Crystal  Symmetry  System  Functional  Heat of formation [eV/atom]  lab value
Nb<sub>12</sub>GaSn<sub>3</sub>  Pmmm, No. 47  -  r²SCAN  -0.22  -
YZr<sub>2</sub>N<sub>3</sub>  Immm, No. 71  -  r²SCAN  -1.93  -
Al<sub>2</sub>SiSe  I-42d, No. 122  -  rev-vdW-DF2  -0.33  -
Cu<sub>4</sub>MnSe<sub>4</sub>  I-42m, No. 121  -  r²SCAN  -0.34  -
D019 Fe3Sn  P63/mmc  -  r²SCAN  0.07  -
CsRbO<sub>6</sub>  I4/mcm, No. 140  -  r2SCAN+rVV10  -0.71  -
Sr<sub>4</sub>Al<sub>6</sub>MoO<sub>16</sub>  I-4m2, No. 119  -  r²SCAN  -3.19  -
ScZrRu<sub>2</sub>  Fm-3m, No. 225  -  r²SCAN  -0.71  -
Ba<sub>4</sub>ZnO  Cmcm, No. 63  -  r²SCAN  -0.96  -
Fe<sub>8</sub>Ga  I4/mmm, No. 139  -  r²SCAN  -0.04  -
Ba<sub>3</sub>TaNb<sub>4</sub>O<sub>15</sub>  P4/mbm, No. 127  -  r²SCAN  -3.15  -
K<sub>3</sub>TaO<sub>4</sub>  Fmm2, No. 42  -  HSE06  -2.26  -
cubic BAs  -  -  r2SCANh  -0.12  -
NaMnCl3  R-3  -  r2SCAN+U  -1.82  formation enthalpy = -214.5 kcal/mol (298 K, solution calorimetry)
VWMnB<sub>4</sub>  Imm2, No. 44  -  r²SCAN  -0.51  -
Zn<sub>5</sub>Se<sub>4</sub>S  R3m, No. 160  -  HSE06+D3  -0.85  -
ScTi2O5  C2/c  -  r²SCAN  -3.43  -
Hf<sub>2</sub>N  Pnnm, No. 58  no spin  r²SCAN  -1.38  -
CsCl-type RuSi  Pm-3m, No. 221  -  r²SCAN  -0.65  RuSi (phase not stated): formation enthalpy = -84.5 kJ/mol (298 K)
Tm<sub>2</sub>Hg  Pnma, No. 62  -  r2SCAN+rVV10  -0.50  -
Ca3In2Si3O12  Ia-3d  -  r2SCANh  -2.96  -
Ba<sub>8</sub>P<sub>5</sub>Br  I-4, No. 82  -  r2SCAN+rVV10  -1.46  -
Bi<sub>2</sub>O<sub>2</sub>(TeO<sub>3</sub>)  Aem2, No. 39  -  PBE0  -1.13  -
Aurivillius-phase Bi<sub>2</sub>W<sub>2</sub>O<sub>9</sub>  Pbcn, No. 60  -  r2SCAN+rVV10  -2.04  -
BiSc3Te2  Immm  -  r2SCAN+rVV10  -1.15  -
CeCr(BO<sub>3</sub>)<sub>2</sub>  R-3, No. 148  -  r2SCAN+U  -2.97  -
GeTe  Pnma, No. 62  -  r2SCAN+D4  -0.02  GeTe (R3m): formation enthalpy = -32.64 kJ/mol, or -0.16912 eV/atom (298 K)
CdAlSbSe  R3m, No. 160  -  HSE06  -0.55  -
Lu<sub>3</sub>Al  P6<sub>3</sub>/mmc, No. 194  -  r²SCAN  -0.21  -
ZnIn<sub>2</sub>TeS<sub>3</sub>  P2/m, No. 10  -  r2SCAN+rVV10  -0.71  -
CuAu-I-type MnPd  -  -  r²SCAN  -0.55  -
ZrNi<sub>2</sub>Si<sub>2</sub>  I4/mmm, No. 139  -  r²SCAN  -0.84  -